Computed values

formula & space group & method & n-type doping limit below the conduction-band bottom [eV] & p-type doping limit above the valence-band top [eV] \\
\hline
Ti$_{2}$Ba$_{3}$O$_{7}$ & Fmm2 & the study of doping limits (r2SCAN, against HSE06's band edges) & -0.76 & 1.20 \\